With r²SCAN+rVV10, we obtain for a C atom (bonded to H and 2 C; C-C 1.38 to 1.43 Å) of intact adsorbed Ru(EtCp)2 on buckled-dimer Si0.5Ge0.5(100)p(2×2) surface without adsorbates (at a coverage of 0.82/nm²) (remark: one random arrangement of the alloy; partly dissociated, with a bond stretched by over 18%) a d(C–H) of 1.08 angstrom and a height relative to the topmost heavy atom of the surface before adsorption of 2.6 angstrom.

Calculations on a C atom (in C9H17N2Zr; bonded to 3 H and N; one of 4 alike) of the adsorbed product of the step Ge-H* + ZrCp(NMe2)3 → Ge-Zr(C5H5)(NMe2)2* + HNMe2 on H–Ge(100)(2×1) with one Ge–H bond per dimer atom (at a coverage of 0.78/nm²) with r²SCAN+rVV10 (remark: the product may have lower forms) yield a d(C–H) of 1.10 angstrom, a d(C–N) of 1.45 angstrom and a height relative to the topmost heavy atom of the surface before adsorption of 3.5 angstrom.

Calculations on a C atom (in C6H15O3Ti; bonded to 2 H, O and C; one of 3 alike) of the adsorbed product of the step O-H* + Ti(OEt)4 → O-Ti(OEt)3* + EtOH on hydroxylated anatase TiO2(001), with 4.7 terminal OH per nm² (coverage 0.78 per nm²) with r²SCAN+rVV10 (remark: the real surface's full reconstruction is left out; the product may have lower forms) yield a d(C–H) of 1.10 angstrom, a d(C–O) of 1.41 angstrom, a d(C–C) of 1.51 angstrom and a height relative to the topmost heavy atom of the surface before adsorption of 2.8 angstrom.

With r²SCAN+rVV10, we obtain for a C atom (bonded to 3 H and C; 2.9 Å above the adsorbate-free surface's top heavy atom; one of 2 alike) of intact adsorbed SiH2(NEt2)2 on Ru(0001), with a quarter layer of O in hcp hollows (2×2) (coverage 0.57 per nm²) (remark: partly dissociated, with a bond stretched by over 18%; at best metastable, as a reacted form is lower; a bond of the surface opens) a d(C–H) of 1.09 angstrom and a d(C–C) of 1.52 angstrom.

Calculations on a C atom (in CHO; bonded to H and O, and to N of the surface) of reacted HCOOH (split into OH (on Si) and CHO (on N and Si)) on adsorbate-free β-Si3N4(0001) (at a coverage of 0.67/nm²) with r²SCAN+rVV10 (remark: the surface is metastable, as it has a lower form; other products may be lower) yield a d(C–H) of 1.09 angstrom, a d(C–O) of 1.28 angstrom, a bond length between adsorbate C and surface N of 1.32 angstrom and a height relative to the topmost heavy atom of the surface before adsorption of 0.9 angstrom.

With r²SCAN+rVV10, we obtain for a C atom (bonded to 2 H, N and C, and to Mo of the surface) of intact adsorbed Hf(NEt2)4 on bare Mo(110) surface (at a coverage of 0.65/nm²) a d(C–H) of 1.12 angstrom, a d(C–N) of 1.47 angstrom, a d(C–C) of 1.53 angstrom, a bond length between adsorbate C and surface Mo of 2.66 angstrom and a height relative to the topmost heavy atom of the surface before adsorption of 2.6 angstrom.

With r²SCAN+rVV10, we obtain for a C atom (bonded to 3 H and N; one of 8 alike) of intact adsorbed Hf(NMe2)4 on (-111) face of monoclinic-phase HfO2 hydroxylated to 2.3 terminal and 2.3 bridging OH nm⁻² with 2.3 coadsorbed H2O nm⁻² (at a coverage of 0.76/nm²) (remark: at best metastable, as a reacted form is lower; a bond of the surface opens) a d(C–H) of 1.10 angstrom, a d(C–N) of 1.46 angstrom and a height relative to the topmost heavy atom of the surface before adsorption of 1.4 angstrom.

Calculations on a C atom (in a molecule with no bond to the surface; bonded to 3 H and Si) of intact adsorbed SiMe(OMe)3 on (101) face of alpha-cristobalite SiO2 carrying 4.9 hydroxyls per square nanometre as single silanols (at a coverage of 0.61/nm²) with r²SCAN+rVV10 yield a d(C–H) of 1.09 angstrom, a d(C–Si) of 1.85 angstrom and a height relative to the topmost heavy atom of the surface before adsorption of 3.8 angstrom.